Computed values

crystal & space group & theory & result \\
\hline
La$_{4}$MgFe & Immm, No. 71 & r2SCAN meta-GGA & magnetic polarization J 0.047 T; spin polarisation at the Fermi level -5 % \\
NaEuMnH6 & F-43m & r2SCAN meta-GGA & magnetic polarization J 0.62 T \\